Simulation summary

crystal, symmetry, functional, result
Th2BeSiC, P21/m, DFT (r2SCAN), density of states at the Fermi level with spin-orbit coupling 0.32 per eV per atom
TlMgMnCl5, "C2/c, no. 15", r2SCAN+U+rVV10, hole effective mass mh* at 16° to the [101] axis 1.1 m₀; hole effective mass along the b axis 1.9 m₀; hole effective mass mh* at 12° to the [10−1] axis 17 m₀